Simulation summary

Compound; Symmetry; Case; Functional; Remark; Surface formation energy [J m⁻²]
Ba4MgIn; P4/mmm; (110) surface, 12.0 Å film; HSE06; doubtful: it includes the strain energy of another functional's geometry; 0.38